Simulation summary

Q: What does r2SCAN+rVV10 give for C8H7BF3K (Pca21)?
A: The number of electrons in occupied 1s states per H atom is 0.7, the barycentre of the filled part of the H 1s band referenced to the valence band edge Ev is -5.30 eV, the number of electrons in occupied 2p states per F atom is 5.5 and the barycentre of the filled part of the F 2p band referenced to the valence band edge Ev is -4.97 eV.

Q: What does r2SCAN give for SrLaGe (Pnma)?
A: The intraband plasma frequency is 1.01 eV, the √⟨v_F²⟩ is 2.41 ×10⁵ m/s, the ρλ is 125 ×10⁻¹⁶ Ω m², the ħω_p,min is 0.82 eV, the maximum plasma energy ħω_p is 1.11 eV and the best-axis ρλ is 106 ×10⁻¹⁶ Ω m².

Q: What does r2SCAN give for CaNi4As2 (P42/mnm)?
A: The zz component of the Ca electric-field-gradient tensor in its principal axis system is -1.35 ×10²¹ V/m², the ηQ(Ca) is 0.02, the Ca quadrupolar coupling magnitude is 1.33 MHz, the highest-frequency Ca NQR line is 0.286 MHz, the zz component of the Ni electric-field-gradient tensor in its principal axis system is -1.65 ×10²¹ V/m² and the ηQ(Ni) is 0.65.

Task: estimate the r2SCAN+rVV10 result for C16H20CuN4O6 (P-1).
Answer: bulk modulus B 20 GPa

Task: estimate the r2SCAN result for Sc4SiCSb (Cmcm).
Answer: elastic modulus c11 177 GPa, elastic modulus c12 39.4 GPa, elastic modulus c13 55.4 GPa, elastic modulus c22 200 GPa, elastic modulus c23 40.2 GPa and elastic modulus c33 178 GPa

Q: What does r2SCAN give for BeO (Pm-3n)?
A: The pressure derivative of the band gap is 18.8 meV/GPa, the theoretical derivative of the band gap with respect to ln V is -3.39 eV, the theoretical derivative of the smallest direct gap with respect to ln V is -3.39 eV and the bulk modulus (K) is 180 GPa.
Measurements on BeO (P63mc) find a bulk modulus of 220 GPa.

Task: estimate the r2SCAN+U result for LiCrSnF6 (P312).
Answer: distance to the convex hull 24 meV atom⁻¹, mass density 4.06 g/cm3 and E_form (SOC) -2.849 eV per atom

Q: What does r2SCAN give for Sr2Cu2ZrSe5 (C2/m)?
A: The elastic modulus c44 is 24.9 GPa, the elastic modulus c55 is 25.3 GPa, the elastic modulus c66 is 37.2 GPa, the elastic modulus c15 is 1.1 GPa, the elastic modulus c25 is 1.4 GPa and the elastic modulus c35 is -2.1 GPa.

Task: estimate the r2SCAN result for Na2NpVO6 (C2/m).
Answer: b-axis hole mass mh,b 5.8 m₀ and c-axis hole mass mh,c 6.0 m₀

Q: What does r2SCAN+U give for Ag3Co2Cl8 (C2/m)?
A: The magnetic moment per atom is 0.39 μB/atom.

Q: What does r2SCAN give for BaPd3Au9 (C2/m)?
A: The theoretical band gap is 0.00 eV.

Task: estimate the r2SCAN result for La3Rh2Zn2Si4 (Immm).
Answer: avg. Bader vol. (La) 22.0 Å^3, avg. Bader vol. (Rh) 19.3 Å^3, avg. Bader vol. (Zn) 19.0 Å^3 and avg. Bader vol. (Si) 19.2 Å^3

Q: What does r2SCAN+rVV10 give for RbPtPaSe3 (Cmcm)?
A: The ΔEf is -1.35 eV per atom.

Task: estimate the r2SCAN+rVV10 result for C3H4KN3OS3 (P-1).
Answer: bulk modulus B 18 GPa

Q: What does r2SCAN give for GdAu2 (I4/mmm)?
A: The nearest-neighbour Au–Au distance is 3.01 Å and the nearest-neighbour Gd–Au distance is 3.03 Å.

Task: estimate the r2SCAN result for Y6Mg23S (Fm-3m).
Answer: D(EF) 0.59 per eV per atom